Task: estimate the scalar-relativistic LDA result for a two-atom system of uncharged Fe and Kr in free space (lowest electronic state found, head-on collision, by centre-of-mass energy) (remark: not checked against measurements).
Answer: minimum approach distance at an energy of 1 eV 2.030 Å, minimum approach distance at an energy of 3 eV 1.789 Å, minimum approach distance at an energy of 10 eV 1.531 Å, minimum approach distance at an energy of 30 eV 1.287 Å, minimum approach distance at an energy of 100 eV 1.019 Å and minimum approach distance at an energy of 300 eV 0.798 Å

Task: estimate the scalar-relativistic ωB97M-V result for a two-atom system of uncharged Cr and Pd in free space (lowest electronic state found, head-on collision, by centre-of-mass energy) (remark: not checked against measurements).
Answer: minimum approach distance at an energy of 1 eV 1.844 Å, minimum approach distance at an energy of 3 eV 1.717 Å, minimum approach distance at an energy of 10 eV 1.517 Å, minimum approach distance at an energy of 30 eV 1.283 Å, minimum approach distance at an energy of 100 eV 1.030 Å and minimum approach distance at an energy of 300 eV 0.809 Å

Task: estimate the scalar-relativistic PBE0 result for a two-atom system of uncharged W and Ir in free space (lowest electronic state found, head-on collision, by centre-of-mass energy) (remark: not checked against measurements).
Answer: minimum approach distance at an energy of 300 eV 0.990 Å, minimum approach distance at an energy of 1000 eV 0.765 Å and minimum approach distance at an energy of 3000 eV 0.582 Å

Task: estimate the scalar-relativistic CCSD(T) result for a two-atom system of uncharged I and Tl in free space (lowest electronic state found, head-on collision, by centre-of-mass energy) (remark: not checked against measurements).
Answer: minimum approach distance at an energy of 300 eV 1.051 Å, minimum approach distance at an energy of 1000 eV 0.787 Å and minimum approach distance at an energy of 3000 eV 0.577 Å